Pt$_2$RuNiSi$_4$ [Pm], at a pressure of 12 GPa / AM05 / near-Fermi-level density of states (DOS, window half-width ≈ 0.2 eV): 0.325 states/eV per atom
Sr4Bi2O [I4/mmm] / MACE-MPA-0 (machine-learned potential) / atomic volume: 32.0 Å3/atom
B1 lithium hydride, (111) biaxial strain, ε = -2% / PBE / E(ε) − E(0): 2.281 meV per atom / mean in-plane stress (negative in compression): -2.386 GPa
MgCdAsCl [P$\bar{6}$m2] / PET-OMAD-S (machine-learned potential) / formation energy from the elements: -0.66 eV/atom
Cs$_2$PbCdCl$_6$ [P4/mmm], (001) biaxial strain, ε = -0.5% / PBEsol / lattice parameter a: 5.447 Å / c-axis lattice parameter: 10.71 Å / calculated density: 4.170 g/cm3 / ⟨d$_{NN}$⟩: 2.853 Å / shortest Cl–X distance (X in the first shell): 2.513 Å / first-shell Cl bond distance (max.): 2.723 Å
RuNi3Si4 [Pm], -0.5% biaxial strain in the (001) plane / PBE / first-shell Si bond distance (max.): 2.625 Å / relative change in the (001) interplanar spacing: 0.425 %
NaV$_2$S$_4$ [P2/m], in the unit cell of NaCr$_2$S$_4$ / HSE06 / calculated band gap: 0.00 eV
SnGe$_7$ [Pmm2] / PBE (remark: doubtful) / near-Fermi-level density of states (DOS, window half-width ≈ 0.2 eV): 0.045 states/eV per atom
Ge$_2$Ga$_2$Te$_5$ [P$\bar{3}$m1], (0001) biaxial strain, ε = -2% / rev-vdW-DF2 / atomic volume: 26.6 Å3/atom
PbBr$_2$ (lead bromide) [P4$_2$/mnm], (001) plane strained biaxially by +1%, remaining dimensions unchanged / PBEsol / average electronic part of the relative permittivity: 5.140 / static refractive index n(0) averaged over directions: 2.267; vs experiment: unstrained PbBr2 (Pnma): refractive index 2.53 (white light)
MgS [P63mc], -1.5% uniaxial strain along [1-100], other dimensions held / HSE06@PBE / calculated minimum direct band gap: 4.446 eV
double perovskite Cs2NaScCl6 [Fm-3m] / PET-MAD-S 1.6 (machine-learned potential) / VRH shear modulus G: 15.11 GPa / Young's modulus (Voigt–Reuss–Hill average): 37.05 GPa / c$_{11}$: 47.95 GPa / c$_{12}$: 9.85 GPa / c$_{44}$: 12.93 GPa / ν$_H$: 0.226